Simulation summary

Crystal & Symmetry & System & experimental value & Functional & Remark & Result \\
\hline
In3 Pt2 & #164 & temperature: 300 K & - & r²SCAN & metallic, and in good metals electrons carry most of the heat; the lattice part leaves out scattering by electrons, so may be too high & electronic thermal conductivity by Wiedemann Franz at 300 K 80 W/(m K); lattice thermal conductivity 2.0 W/(m K); isotopically pure lattice thermal conductivity 2.0 W/(m K); lattice thermal conductivity in 100 nm grains 1.4 W/(m K); lattice thermal diffusivity 1.0 mm²/s; isochoric heat capacity 2.01 MJ/(m³ K); heat capacity weighted anharmonic linewidth percent of frequency 3.6 \\
hP12-WB2 & - & temperature: 300 K & - & r²SCAN & metallic, and in good metals electrons carry most of the heat; the lattice part leaves out scattering by electrons, so may be too high & electronic thermal conductivity by Wiedemann Franz at 300 K 64 W/(m K); lattice thermal conductivity (a) 82 W/(m K); lattice thermal conductivity (b) 82 W/(m K); lattice thermal conductivity (c) 49 W/(m K) \\
Hf1 Te3 & #11 & temperature: 300 K & - & r2SCAN+rVV10 & metallic, and in good metals electrons carry most of the heat; the lattice part leaves out scattering by electrons, so may be too high & electronic thermal conductivity by Wiedemann Franz at 300 K (r2SCAN) 6.1 W/(m K); lattice thermal conductivity 3.7 W/(m K); isotopically pure lattice thermal conductivity 3.7 W/(m K); lattice thermal conductivity in 100 nm grains 2.6 W/(m K); lattice thermal diffusivity 2.6 mm²/s; isochoric heat capacity 1.39 MJ/(m³ K); heat capacity weighted anharmonic linewidth percent of frequency 1.5 \\
orthorhombic MoB & - & temperature: 300 K & - & r²SCAN & metallic, and in good metals electrons carry most of the heat; the lattice part leaves out scattering by electrons, so may be too high & electronic thermal conductivity by Wiedemann Franz at 300 K 58 W/(m K); lattice thermal conductivity (a) 46 W/(m K); lattice thermal conductivity (b) 38 W/(m K); lattice thermal conductivity (c) 42 W/(m K) \\
epsilon-Co & #213 & temperature: 300 K & Co (hexagonal, P63/mmc): thermal conductivity = 100 W/(m K) (298 K) & r²SCAN & metallic, and in good metals electrons carry most of the heat; the lattice part leaves out scattering by electrons, so may be too high & electronic thermal conductivity by Wiedemann Franz at 300 K (PBEsol) 160 W/(m K); lattice thermal conductivity 1.2 W/(m K); isotopically pure lattice thermal conductivity 1.2 W/(m K); lattice thermal conductivity in 100 nm grains 1.2 W/(m K); lattice thermal diffusivity 0.35 mm²/s; isochoric heat capacity 3.51 MJ/(m³ K); heat capacity weighted anharmonic linewidth percent of frequency 7.1 \\
antiperovskite Sc3InN & #221 & temperature: 300 K & - & r²SCAN & metallic, and in good metals electrons carry most of the heat; the lattice part leaves out scattering by electrons, so may be too high & electronic thermal conductivity by Wiedemann Franz at 300 K 34 W/(m K); lattice thermal conductivity 16 W/(m K); isotopically pure lattice thermal conductivity 16 W/(m K); lattice thermal conductivity in 100 nm grains 10 W/(m K); lattice thermal diffusivity 8.0 mm²/s; isochoric heat capacity 2.05 MJ/(m³ K); heat capacity weighted anharmonic linewidth percent of frequency 0.51 \\
TaV2 Laves phase & #227 & temperature: 300 K & - & r²SCAN & metallic, and in good metals electrons carry most of the heat; the lattice part leaves out scattering by electrons, so may be too high & electronic thermal conductivity by Wiedemann Franz at 300 K 7.0 W/(m K); lattice thermal conductivity 28 W/(m K); isotopically pure lattice thermal conductivity 28 W/(m K); lattice thermal conductivity in 100 nm grains 14 W/(m K); lattice thermal diffusivity 11 mm²/s; isochoric heat capacity 2.57 MJ/(m³ K); heat capacity weighted anharmonic linewidth percent of frequency 0.26 \\
epsilon-FeSi-type NiSi & - & temperature: 300 K & - & r²SCAN & metallic, and in good metals electrons carry most of the heat; the lattice part leaves out scattering by electrons, so may be too high & electronic thermal conductivity by Wiedemann Franz at 300 K 21 W/(m K); lattice thermal conductivity 3.5 W/(m K); isotopically pure lattice thermal conductivity 3.5 W/(m K); lattice thermal conductivity in 100 nm grains 2.9 W/(m K); lattice thermal diffusivity 1.0 mm²/s; isochoric heat capacity 3.31 MJ/(m³ K); heat capacity weighted anharmonic linewidth percent of frequency 3.0 \\